Simulation summary

## the reaction CHOH* → COH* + H* on Ru(0001)
harmonic transition-state theory on rev-vdW-DF2 results
remark: this method missed its lab check on barriers; the saddle is mainly another motion than the bond's breaking
log10 of the forward rate coefficient in s⁻¹ at 200 °C: 11.7
log10 of the forward rate coefficient in s⁻¹ at 300 °C: 12.0
log10 of the forward rate coefficient in s⁻¹ at 400 °C: 12.1
common logarithm of the rate constant of the back reaction in s⁻¹ per site, at 300 °C and unit coverages: 2.0